DFT results

Formula	Symmetry	Theory	Remark	Result
Zr2NiPdAg2In2	P-4m2	r2SCAN	metallic, and in good metals electrons carry most of the heat	bulk over shear modulus 3.78; longitudinal sound speed 4.42 km/s; transverse sound speed 1.96 km/s; mean sound speed 2.21 km/s; Debye temperature 251 K; minimum lattice thermal conductivity 0.68 W/(m K)
PbCdF6	P-31c, no. 163	r2SCAN	-	volume 16 Å³ per atom